Calculated properties

* MoO<sub>2</sub>(110) surface in Pbcn: r2SCAN+U ionization potential 4.81 eV
* BiPd<sub>5</sub>(0001) surface in P-3m1, slab: large: RPBE adsorption energy of H by RPBE -0.36 eV, adsorption energy of S by RPBE -0.79 eV, adsorption energy of H less that of S by RPBE 0.43 eV
* cubic W<sub>2</sub>HfO<sub>8</sub>(111) surface: r²SCAN surface energy 0.66 J/m²
* SnBaO<sub>3</sub> in P6<sub>3</sub>/mmc: r²SCAN net magnetic moment 0.00 μB per atom
* NbLi<sub>3</sub>Se<sub>4</sub>(210) surface in Pna2<sub>1</sub>: r2SCAN+rVV10 surface energy 0.32 J/m²
* VZr<sub>6</sub>Br<sub>11</sub>(100) surface in P-1: r2SCAN+rVV10 surface energy 0.16 J/m²
* Hf2NbC2 in C2/c, (010) surface: r²SCAN surface energy 2.73 J/m²
* Ge<sub>2</sub>Ru<sub>3</sub>O<sub>10</sub> in Cmmm: r²SCAN largest atomic moment 0.86 μB, magnetisation 0.00 T, size of the spin polarisation at Fermi level 15 %
* VTaO<sub>5</sub> in P4/n: r²SCAN bulk modulus 53 GPa
* WZn<sub>3</sub>N<sub>4</sub> in Pmn2<sub>1</sub>: r²SCAN electronic permittivity by r2SCAN 6.33
* GaBAs2 in I-42d: r²SCAN binding energy of a hydrogen-like donor 29.5 meV, orbital radius of a hydrogen-like donor 19.8 Å, static permittivity that screens a point charge 12.1
* Zn2SnGeN4 in Pmn21: HSE06 calculated least direct gap 1.97 eV
* Ti3NbC2N2 in R-3m, dilute Cu solute: PBEsol heat of solution of Cu 2.94 eV, heat of solution of Cu at saturation 2.94 eV, change of volume by one atom of Cu 0.5 Å³, excess of the heat at saturation over that from the element 0.00 eV
* In<sub>4</sub>Ag<sub>27</sub>Ni in Pm-3m: r²SCAN density 10.13 g/cm³, energy above competing phases 40 meV/atom, cohesive energy 2.86 eV/atom, states at Fermi level 0.31 per eV per atom
* K<sub>5</sub>As<sub>4</sub> in C2/m: r2SCAN+rVV10 net magnetic moment 0.00 μB per atom
* Sc7O3N4 in R-3m: r²SCAN density 4.43 g/cm³, energy above competing phases 2 meV/atom, cohesive energy 6.69 eV/atom, states at Fermi level 0.23 per eV per atom
* Ga<sub>4</sub>AuNi in P4/mmm: r²SCAN volume 16.7 Å³ per atom
* ScMn2Fe4In2Sn4 in Cmmm: r²SCAN (remark: the magnetic order is undecided) largest atomic moment 3.41 μB, magnetisation 0.00 T, size of the spin polarisation at Fermi level 0.00 %, lead of parallel spins over the best other order -0.8 meV per magnetic atom
* Cs2CuBi in Cmcm, (110) surface: r²SCAN surface energy 0.24 J/m²
* NiNdBN in P4/nmm: r2SCAN+rVV10 bulk modulus 179 GPa
* keutschite (Cu<sub>2</sub>AgAsS<sub>4</sub>): HSE06 calculated band gap 1.46 eV
* RuN<sub>2</sub>(101) surface in Pnnm: r²SCAN adsorption energy of H by r2SCAN -0.17 eV, adsorption energy of S by r2SCAN 0.12 eV, adsorption energy of H less that of S by r2SCAN -0.28 eV
* Co<sub>3</sub>W<sub>2</sub>Si in P6<sub>3</sub>/mmc: PBEsol density 13.49 g/cm³, energy above competing phases 13 meV/atom, states at Fermi level 1.19 per eV per atom
* Cs3ScBr6 in R-3c: r2SCAN+rVV10 formation energy -2.05 eV per atom
* Ta<sub>2</sub>Cs<sub>3</sub>As<sub>4</sub>O<sub>12</sub>Cl in P-1: HSE06 calculated band gap 4.46 eV
* Co<sub>7</sub>Fe<sub>3</sub> in P4/mmm: r²SCAN volume 11.2 Å³ per atom
* Tl4Sr3O5 in C2/m: r²SCAN density 7.69 g/cm³, energy above competing phases 28 meV/atom, cohesive energy 4.15 eV/atom
* Ir<sub>2</sub>NiO<sub>6</sub>(01-11) surface in P321: r²SCAN surface energy 1.78 J/m²
* NiAs-type NbS in P6<sub>3</sub>/mmc: r²SCAN density 6.65 g/cm³, energy above competing phases 79 meV/atom, cohesive energy 5.77 eV/atom, states at Fermi level 0.68 per eV per atom
* Ti<sub>4</sub>ZrPb<sub>5</sub>O<sub>15</sub> in Cmm2: r²SCAN volume 13.4 Å³ per atom
* SnTa<sub>3</sub> in P4/nmm: r²SCAN density 14.43 g/cm³, cohesive energy 6.73 eV/atom, states at Fermi level 0.867 per eV per atom
* AlTiHf<sub>2</sub> in I4/mmm: r²SCAN volume 19.2 Å³ per atom